Calculated properties

When a surface Hf atom (bonded to 4 O and 2 F, and to F of the adsorbate; 0.9 Å below the adsorbate-free surface's top heavy atom) beside intact adsorbed SiF4 on surface-fluorinated monoclinic HfO2(001) bearing 7.6 bridging fluorine atoms per square nanometer (surface coverage 0.95 nm⁻²) is calculated with r2SCAN on r2SCAN+rVV10 geometries (remark: one of several forms of this termination; the surface is metastable, as it has a lower form; at best metastable, as a reacted form is lower), the ground-state Bader charge of Hf is 2.70 e and the Hf Bader charge (core-hole state, incl. hole charge) is 2.88 e.